Simulation summary

Q: What does r2SCAN+rVV10 give for the reaction Ru(chd)(CO)2* + H2 → Ru(chd)(CO)2(H2) (which leaves the surface) on amorphous SiO2 with 4.1 OH per nm², carrying the product of Ru(chd)(CO)3 → Ru(chd)(CO)2* + CO (in-plane cell area 1.45 nm²) (remark: one patch of a glass that a learned potential made; the precursor's own reaction is doubtful; the slab has a lower form)?
A: The Ru–H separation at the saddle point for the bond that forms is 2.94 angstrom, the Ru–O separation at the saddle point for the bond that breaks is 2.98 angstrom, the lower bound on the imaginary frequency along the reaction coordinate at the transition state is 77 cm-1 and the zero-point vibrational energy (ZPVE) correction to the transition-state energy vs separated reactants is 0.05 eV.

Task: estimate the r2SCAN+rVV10 result for the reaction Ru(dmbd)(CO)2* + H2 → Ru(dmbd)(CO)2(H2) (which leaves the surface) on a-TiO2 (OH coverage 4.1 nm⁻²) after Ru(dmbd)(CO)3(g) → Ru(dmbd)(CO)2(ads) + CO(g) (in-plane cell area 1.46 nm²) (remark: one patch of a glass that a learned potential made).
Answer: Ru–H separation at the saddle point for the bond that forms 2.91 angstrom, Ru–O separation at the saddle point for the bond that breaks 2.87 angstrom, lower bound on the imaginary frequency along the reaction coordinate at the transition state 83 cm-1 and zero-point vibrational energy (ZPVE) correction to the transition-state energy vs separated reactants 0.05 eV